Simulation summary

| Crystal | Space group | Theory | Result |
|---|---|---|---|
| Sc2In2C | R-3m | r2SCAN+SOC | density of states within about 0.2 eV of the Fermi level 0.450 states/eV per atom |
| infinite-layer SrCuO2 | P4/mmm | WC | density of states within about 0.2 eV of the Fermi level 0.180 states/eV per atom; mean Fermi velocity 6.696 10⁵ m/s |